First-principles data

When the gas-phase dissociative electron attachment e⁻ + dmp → (CH3)2NCH2CHCH2 + H⁻ (parent molecule: 3-dimethylaminopropyl radical) is calculated with ωB97M-V//ωB97X-D3(BJ) (remark: not checked against measurements), the thermochemical threshold energy at 0 K is 0.64 eV.
When the gas-phase ion-pair formation e⁻ + ZnHEt → ZnH⁻ + C2H5⁺ + e⁻ is calculated with ωB97M-V//ωB97X-D3(BJ) (remark: not checked against measurements), the thermochemical threshold energy at 0 K is 10.03 eV.
When the gas-phase dissociative electron attachment e⁻ + HfMe4 → HfMe3⁻ + CH3 is calculated with r2SCAN-D4//ωB97X-D3(BJ) (remark: not checked against measurements), the thermochemical threshold energy at 0 K is 2.96 eV.
When the gas-phase ion-pair formation e⁻ + n-C4H10 → nPr⁺ (rearranged) + CH3⁻ + e⁻ (parent molecule: butane) is calculated with r2SCAN-D4//ωB97X-D3(BJ) (remark: not checked against measurements), the thermochemical threshold energy at 0 K is 10.76 eV.
We ran B2GP-PLYP-D3(BJ)//ωB97X-D3(BJ) on the gas-phase dissociative electron attachment e⁻ + Zn(dmae) → Zn + dmae⁻ (dmae: 2-dimethylaminoethoxo) (remark: not checked against measurements) and found that its thermochemical threshold energy at 0 K is 0.00 eV.
When the gas-phase ion-pair formation e⁻ + GeH2(OMe) → GeH2⁻ + OCH3⁺ (rearranged) + e⁻ is calculated with B2GP-PLYP-D3(BJ)//ωB97X-D3(BJ) (remark: not checked against measurements), the thermochemical threshold energy at 0 K is 8.85 eV.
When the gas-phase ion-pair formation e⁻ + Ge(O)H2 → GeH2⁺ (as loosely held pieces) + O⁻ + e⁻ is calculated with B2GP-PLYP-D3(BJ)//ωB97X-D3(BJ) (remark: not checked against measurements), the thermochemical threshold energy at 0 K is 11.99 eV.
When the gas-phase electron–SiHBr2 collision process yielding the SiHBr⁺ fragment ion, a neutral Br atom and 2 free electrons is calculated with PBE0-D3(BJ)//ωB97X-D3(BJ) (remark: not checked against measurements), the thermochemical threshold energy at 0 K is 11.71 eV.
We ran PBE0-D3(BJ)//ωB97X-D3(BJ) on the gas-phase dissociative electron attachment e⁻ + RuCpCl(CO)2 → RuCp(CO)2⁻ + Cl (remark: not checked against measurements) and found that its thermochemical threshold energy at 0 K is 1.52 eV.
We ran ωB97M-V//ωB97X-D3(BJ) on the gas-phase ion-pair formation e⁻ + ZnMe(hmds) → Zn(hmds)⁺ + CH3⁻ + e⁻ (hmds: bis(trimethylsilyl)amido) (remark: not checked against measurements) and found that its thermochemical threshold energy at 0 K is 10.55 eV.
When the gas-phase dissociative electron attachment e⁻ + RuMeCl → RuCl⁻ + CH3 is calculated with r2SCAN-D4//ωB97X-D3(BJ) (remark: not checked against measurements; a ground state's spin is unsure), the thermochemical threshold energy at 0 K is 0.78 eV.
We ran ωB97M-V//ωB97X-D3(BJ) on the dissociative (e,2e) ionization of gas-phase Al(SH) to Al⁺ and neutral SH (remark: not checked against measurements) and found that its thermochemical threshold energy at 0 K is 9.63 eV.